Task: estimate the r²SCAN+rVV10 result for a freestanding (111)-oriented HfO2 thin film 4 cation layers thick, cut from the ferroelectric orthorhombic Pca2_1 phase (polar axis c, with 1 × (OH⁻ added on the positive face and H⁺ added on the negative face) per 45 Å² cell) (remark: not checked against measurements; sensitive to the arrangement of H; the k-mesh can miss a band edge).
Answer: ionization energy at the positive polar face 6.52 eV, ionisation energy at the polarisation's negative face 6.09 eV, electron affinity χ of the positively poled surface 2.07 eV, electron affinity (negative polarization face) 1.64 eV and calculated bandgap energy (counting any surface states) 4.5 eV

Q: What does r²SCAN+rVV10 give for a freestanding (010)-oriented Hf0.5Zr0.5O2 thin film 6 cation layers thick, cut from the ferroelectric orthorhombic Pca2_1 phase (polar axis c, Hf and Zr in alternate planes, in-plane lattice relaxed, with areas as cut, bare) (remark: the same calculation in HSE06 missed its lab check; the k-mesh can miss a band edge)?
A: The ionization energy from the bulk VBM averaged over both surfaces is 7.81 eV.

Task: estimate the r²SCAN+rVV10 result for a free-standing (101) film of 8 cation layers cut from polar orthorhombic (Pca21) ZrO2 (polar axis c, with 1 H2O taken up on each face per 37 Å² cell) (remark: not checked against measurements; it may have no barrier to the lower form; sensitive to the arrangement of H; only metastable; the k-mesh can miss a band edge).
Answer: ionization energy at the positive polar face 5.06 eV, ionisation energy at the polarisation's negative face 7.08 eV, electron affinity χ of the positively poled surface 2.35 eV, electron affinity (negative polarization face) 4.37 eV and calculated bandgap energy (counting any surface states) 2.7 eV